Calculated properties

## zinc-blende InP [F-43m], +0.75% biaxial strain in the (001) plane
PET-OMat-S+D3(BJ) (machine-learned potential) results
average lattice thermal conductivity at room temperature: 67.28 W m⁻¹ K⁻¹
300 K lattice thermal conductivity (LTC) transverse to the c axis: 66.91 W m⁻¹ K⁻¹
c-axis κ$_{lat}$ at room temperature: 68.01 W m⁻¹ K⁻¹
κ$_l$,avg (300 K, no isotope scattering): 67.97 W m⁻¹ K⁻¹
observed: InP (F-43m): thermal conductivity 0.68 W/(cm K), or 68 W/(m K) (300 K, n-type); unstrained InP (zincblende, F-43m): thermal conductivity 0.7 W/(cm K) (300 K), thermal conductivity 70 W/(m K) (298 K)

## LaSF [P4/nmm], +1.5% biaxial strain in the (001) plane
PET-MAD-S 1.6 (machine-learned potential) results
average lattice thermal conductivity at room temperature: 3.830 W m⁻¹ K⁻¹
300 K lattice thermal conductivity (LTC) transverse to the c axis: 3.895 W m⁻¹ K⁻¹
c-axis κ$_{lat}$ at room temperature: 3.702 W m⁻¹ K⁻¹
κ$_l$,avg (300 K, no isotope scattering): 3.835 W m⁻¹ K⁻¹

## antifluorite sodium sulfide, under 8 GPa pressure
PET-MAD-S 1.6 (machine-learned potential) results
average lattice thermal conductivity at room temperature: 21.68 W m⁻¹ K⁻¹
κ$_l$,avg (300 K, no isotope scattering): 21.80 W m⁻¹ K⁻¹

## GaAlSb2 [P-4m2], +0.75% biaxial strain in the (001) plane
PET-OMat-S+D3(BJ) (machine-learned potential) results
average lattice thermal conductivity at room temperature: 31.76 W m⁻¹ K⁻¹
300 K lattice thermal conductivity (LTC) transverse to the c axis: 32.40 W m⁻¹ K⁻¹
c-axis κ$_{lat}$ at room temperature: 30.47 W m⁻¹ K⁻¹
κ$_l$,avg (300 K, no isotope scattering): 32.41 W m⁻¹ K⁻¹

## cristobalite-like germanium diselenide [I$\bar{4}$2d]
PET-MAD-S 1.6 (machine-learned potential) results
average lattice thermal conductivity at room temperature: 4.283 W m⁻¹ K⁻¹
300 K lattice thermal conductivity (LTC) transverse to the c axis: 3.796 W m⁻¹ K⁻¹
c-axis κ$_{lat}$ at room temperature: 5.256 W m⁻¹ K⁻¹
κ$_l$,avg (300 K, no isotope scattering): 4.441 W m⁻¹ K⁻¹

## zinc-blende aluminum arsenide [F$\bar{4}$3m], under 1.5 GPa pressure
PET-OMat-S (machine-learned potential) results
average lattice thermal conductivity at room temperature: 74.67 W m⁻¹ K⁻¹
κ$_l$,avg (300 K, no isotope scattering): 74.67 W m⁻¹ K⁻¹
observed: AlAs (sphalerite, F-43m) at ambient pressure: thermal conductivity 84 W/(m K) (300 K)

## zinc-blende GaP [F-43m]
PET-MAD-S 1.6 (machine-learned potential) results
average lattice thermal conductivity at room temperature: 95.46 W m⁻¹ K⁻¹
κ$_l$,avg (300 K, no isotope scattering): 104.7 W m⁻¹ K⁻¹
observed: thermal conductivity 1.09 W/(cm K) (290 K, transient method)

## cubic barium fluoride, under 6 GPa pressure
PET-OMAD-S+D3(BJ) (machine-learned potential) results
average lattice thermal conductivity at room temperature: 17.24 W m⁻¹ K⁻¹
κ$_l$,avg (300 K, no isotope scattering): 17.36 W m⁻¹ K⁻¹
observed: BaF2 (Fm-3m) at ambient pressure: thermal conductivity 0.109 W/(cm K) (single crystal, 305 K)